Q: What does HSE06 (relaxed in HSE06) give for H interstitial in low-density amorphous InGaZnO4 (5.24 g/cm³) (remark: a learned potential made the glass; not checked against measurements; the RPA puts such levels lower in energy)?
A: The std. dev. among sites of the +1/-1 transition energy level (only hydride sites kept for q = -1) is 0.19 eV.